Computed values

Crystal & Theory & Remark & Hole Fröhlich coupling constant & Electron Fröhlich coupling constant \\
\hline
clinosafflorite (cobalt diarsenide) & DFT-r2SCAN & By 300 K the gap moves by over half of itself, which is too much for a theory of second order & 0.13 & 0.19 \\